Computed values

Task: estimate the HSEsol result for LiSr2TaO5 [Imma, orthorhombic].
Answer: E_f -2.9 eV/atom

Q: What does r²SCAN give for La47Ni15ZnC [P1] (no spin)?
A: The E_f is -0.1 eV/atom.